HSE gives TlBi2 (space group P6/mmm, #191) (r2SCAN structure) (remark: without dispersion, so weakly bound layers or chains may lie too far apart; the lattice has imaginary phonons at 295 K in one or more functionals) a ⟨v_F⟩ of 13.8 ×10⁵ m/s.

r²SCAN with spin–orbit coupling gives Sc3SnB (space group Pm-3m) (r2SCAN structure) a ⟨v_F⟩ of 2.83 ×10⁵ m/s.

LAK predicts that YRu2Ge2 (space group I4/mmm, #139) (r2SCAN structure) has a ⟨v_F⟩ of 5.84 ×10⁵ m/s.

GGA-PBEsol predicts that CuAu-type NbIr (r2SCAN structure) (remark: the lattice has imaginary phonons at 295 K in one or more functionals) has a ⟨v_F⟩ of 7.20 ×10⁵ m/s.

r²SCAN with spin–orbit coupling gives Ti5Ge3 (space group P63/mcm, #193) (r2SCAN structure) a ⟨v_F⟩ of 2.71 ×10⁵ m/s.

HSE predicts that CaGa (space group Cmcm, #63) (r2SCAN structure, axes a < c < b) (remark: the lattice has imaginary phonons at 295 K in one or more functionals) has a ⟨v_F⟩ of 7.80 ×10⁵ m/s.

HSE gives HfAuGa (space group P-6m2, #187) (r2SCAN structure) a ⟨v_F⟩ of 5.02 ×10⁵ m/s.

r²SCAN with spin–orbit coupling gives LaPd2In (space group P63/mmc, #194) (r2SCAN structure) a ⟨v_F⟩ of 6.38 ×10⁵ m/s.